Q: What does G0W0 from r²SCAN, before the exciton give for Ba<sub>2</sub>AlTaO<sub>6</sub> (Fm-3m, cubic)?
A: The computed band gap by G0W0, before the exciton is 5.79 eV.

Q: What does r²SCAN+rVV10 give for alpha-Bi?
A: The density is 9.77 g/cm³, the energy above competing phases is 0 meV/atom, the cohesive energy is 2.55 eV/atom and the states at Fermi level is 0.07 per eV per atom.
Experiment gives it a density of 9.8 g/cm³ (A7, 293 K) and a cohesive energy of 2.15 eV per atom (0 K).

Task: estimate the DFT (r2SCAN) result for HfOS (P4/nmm, tetragonal).
Answer: net magnetic moment 0.00 μB per atom

Q: What does r²SCAN+rVV10 give for CaSc<sub>2</sub>Se<sub>4</sub> (R-3m, rhombohedral)?
A: The volume is 24.6 Å³ per atom.

Task: estimate the DFT (r2SCAN) result for the (01-15) surface of Zr<sub>2</sub>B<sub>2</sub>C (R-3m, rhombohedral).
Answer: surface energy 2.29 J/m²

Task: estimate the r²SCAN+rVV10 result for the (31-2) surface of Ba<sub>4</sub>As<sub>2</sub>Te (Cc, monoclinic).
Answer: surface energy 0.68 J/m²

Q: What does DFT (LDA) give for rock-salt TiN (Fm-3m)?
A: The shear modulus is 214 GPa and the Young's modulus is 525 GPa.
Experiment gives TiN (Fm-3m) a shear modulus of 192 GPa (cubic) and a Young's modulus of 450 GPa (298 K).

Q: What does DFT (r2SCAN) give for the (110) surface of LiAl<sub>2</sub>VN<sub>4</sub> (I-42m, tetragonal)?
A: The ionization potential is 6.83 eV.